Simulation summary

| Formula | Symmetry | Case | Theory | Remark | Surface energy [J/m2] |
|---|---|---|---|---|---|
| trigonal BaAlSnH | P3m1, #156 | (11-20) surface, slab thickness = 6.9 Å | DFT (PBEsol) | - | 0.84 |
| cubic Rh<sub>6</sub>Al<sub>2</sub>B | Fm-3m, #225 | (1 1 1) surface, slab thickness = 9.0 Å | optB88-vdW | doubtful: it includes the strain energy of another functional's geometry | 2.03 |
| tetragonal Sr<sub>4</sub>PbSe<sub>5</sub> | I4/m, #87 | (1 0 0) surface, slab thickness = 19.6 Å | DFT (PBEsol) | - | 0.49 |
| tetragonal potassium tetrahydridoborate | - | (0 0 1) surface, slab thickness = 13.0 Å | MACE-MPA-0 (machine-learned potential) | - | 0.20 |
| tetragonal ZrNb<sub>2</sub>N | P4/nmm, #129 | (1 0 0) surface, slab thickness = 4.9 Å | PET-MAD-S 1.6 (machine-learned potential) | - | 2.60 |
| Y2Ni6B | Fm-3m | (111) surface, 8.9 Å film | WC | doubtful: it includes the strain energy of another functional's geometry | 1.48 |
| trigonal UBi<sub>2</sub>O<sub>6</sub> | P-3m1, #164 | (11-20) surface, slab thickness = 5.8 Å | CHGNet 0.3.0 (machine-learned potential) | - | 0.34 |
| cubic LaYAgZn | F-43m, #216 | (1 1 0) surface, slab thickness = 10.3 Å | HSE06 hybrid DFT | doubtful: it includes the strain energy of another functional's geometry | 0.92 |
| cubic IrRhIn<sub>2</sub> | Fm-3m, #225 | (1 1 0) surface, slab thickness = 6.8 Å | PET-MAD-S 1.6 (machine-learned potential) | - | 1.35 |
| orthorhombic CaIn<sub>2</sub>SnBi<sub>2</sub> | Pmc2<sub>1</sub>, #26 | (1 1 0) surface, slab thickness = 8.6 Å | N12 | doubtful: it includes the strain energy of another functional's geometry | 0.40 |
| tetragonal TaRhNiCu | I-4m2, #119 | (1 0 0) surface, slab thickness = 3.8 Å | WC | doubtful: it includes the strain energy of another functional's geometry | 2.93 |
| tetragonal SrCoRuGe<sub>2</sub> | I-4m2, #119 | (1 0 0) surface, slab thickness = 8.2 Å | DFT (PBEsol) | - | 1.60 |
| rhombohedral Zr<sub>3</sub>O<sub>2</sub> | R-3c, #167 | (10-11) surface, slab thickness = 6.9 Å | DFT (PBEsol) | - | 1.86 |
| tetragonal TiNbC<sub>2</sub> | P4/mmm, #123 | (1 1 0) surface, slab thickness = 4.4 Å | DFT (PBEsol) | - | 1.94 |
| trigonal SrSnTeO<sub>6</sub> | P312, #149 | (11-20) surface, slab thickness = 8.0 Å | DFT (PBEsol) | - | 1.27 |
| orthorhombic Ga<sub>5</sub>Ge | Cmmm, #65 | (0 1 0) surface, slab thickness = 17.9 Å | DFT (PBEsol) | - | 0.68 |
| Mg2SeTe | I-42d | (110) surface, 17.5 Å film | MACE-MPA-0 (machine-learned potential) | - | 0.37 |
| Zr2IrP | P21/m | (001) surface, 7.1 Å film | BEEF-vdW | doubtful: it includes the strain energy of another functional's geometry | 1.78 |
| tetragonal SrCoSi | P4/nmm, #129 | (1 0 0) surface, slab thickness = 5.8 Å | DFT-LDA | doubtful: it includes the strain energy of another functional's geometry | 1.20 |
| wurtzite-derived Mg<sub>2</sub>SbN<sub>3</sub> | - | (1 0 0) surface, slab thickness = 15.4 Å | vdW-DF3-opt2 | doubtful: it includes the strain energy of another functional's geometry | 1.46 |
| BiGaO3 | P21/c | (001) surface, 11.3 Å film | HSE06 hybrid DFT | - | 0.39 |
| tetragonal Rh<sub>5</sub>Pt<sub>4</sub> | I4/mmm, #139 | (0 0 1) surface, slab thickness = 7.7 Å | HSE06 hybrid DFT | doubtful: it includes the strain energy of another functional's geometry | 2.36 |
| tetragonal Mg<sub>2</sub>GeSe<sub>4</sub> | I-42m, #121 | (1 0 1) surface, slab thickness = 10.5 Å | PET-OMat-S (machine-learned potential) | - | 0.26 |
| trigonal Pd<sub>2</sub>Cu<sub>7</sub> | P-31m, #162 | (0001) surface, slab thickness = 12.5 Å | SevenNet-0 (machine-learned potential) | - | 1.42 |
| orthorhombic LaNiAu<sub>2</sub> | Cmcm, #63 | (0 0 1) surface, slab thickness = 3.7 Å | vdW-DF-C09 | doubtful: it includes the strain energy of another functional's geometry | 1.91 |
| D024 TiPt<sub>3</sub> | P6<sub>3</sub>/mmc, #194 | (0001) surface, slab thickness = 6.7 Å | vdW-DF3-opt1 | doubtful: it includes the strain energy of another functional's geometry | 2.18 |
| tetragonal La<sub>3</sub>ScZn<sub>4</sub> | P4/mmm, #123 | (1 1 0) surface, slab thickness = 12.3 Å | HSE03 | doubtful: it includes the strain energy of another functional's geometry | 0.83 |
| CoNiSi | Pnma | (110) surface, 4.4 Å film | HSE03 | doubtful: it includes the strain energy of another functional's geometry | 1.45 |
| orthorhombic AgCu<sub>6</sub> | Immm, #71 | (0 1 0) surface, slab thickness = 7.0 Å | HSE06 hybrid DFT | doubtful: it includes the strain energy of another functional's geometry | 1.27 |
| orthorhombic YMoO<sub>3</sub> | Pnma, #62 | (1 0 0) surface, slab thickness = 8.8 Å | HSE06 hybrid DFT | not the ground state | 1.48 |
| trigonal Ca<sub>2</sub>MgO<sub>3</sub> | P-3m1, #164 | (11-20) surface, slab thickness = 8.1 Å | HSE06 hybrid DFT | - | 1.56 |
| orthorhombic Ca<sub>3</sub>TaN<sub>3</sub> | Cmcm, #63 | (0 0 1) surface, slab thickness = 12.7 Å | rSCAN | doubtful: it includes the strain energy of another functional's geometry | 0.85 |